Simulation summary

aqueous oxidation of the Si-H bond of SiH-H on an edge of a ten-atom cage cut from silicon and capped with H, as on a (100) face (a cluster model of silicon) by peracetic acid, extra explicit H2O: 3, etchant: 1 mol/L, reaction type: multistep oxidation by ωB97M-V/SMD//B3LYP-D4 (remark: this method missed its lab check) -> ΔG‡ at 25 °C (maximum rise in G from the reactants or any prior minimum) 134.5 kJ mol⁻¹, log10(k_Eyring/s⁻¹) per bond at 25 °C with 1 mol/L etchant -10.8, decimal logarithm of the second-order Eyring rate coefficient per bond in dm³ mol⁻¹ s⁻¹ at 25 °C and infinite dilution -10.8